Calculations on a Ga atom (bonded to 5 O; 3.02 Å from the defect) at interstitial H (charge +1; as a hydroxyl; nearest metals Ga at 2.2 Å, Ga at 2.5 Å, In at 2.6 Å, Ga at 2.8 Å and Ga at 3.0 Å) in amorphous oxide of In and Ga in the atomic ratio 1:5 with DFT (r2SCAN) (remark: not checked against measurements; a learned potential made the glass; without the cell's charged background, about 0.2 eV higher per unit of positive charge; with the core hole its sign may differ) yield a Ga 1s binding energy shift in the initial-state approximation, relative to the Ga mean in the pristine film of -0.07 eV and an initial-state gallium 1s core-electron binding energy minus that of the same atom without the defect of 0.17 eV.